Calculated properties

Q: What does DFT (r2SCAN) give for CoFe2Mn3 (space group P2/m, monoclinic) (-0.5% biaxial strain in the (010) plane) (remark: doubtful)?
A: The calculated band gap E_g is 0.00 eV.

Task: estimate the DFT (PBEsol) result for B2Ce2PtRh5 (space group I4/mmm, tetragonal).
Answer: magnetization M 0.10 Bohr magnetons per atom

Task: estimate the PET-OMat-S (machine-learned potential) result for Al3Cu2 (space group P-3m1, trigonal) (-1.6% biaxial strain in the (10-10) plane).
Answer: mean atomic volume 14.7 A^3/atom

Q: What does DFT (PBEsol) give for Hf2InOs (space group P4/mmm, tetragonal) (on the lattice of Hf2FeIn)?
A: The bulk modulus K is 178 GPa.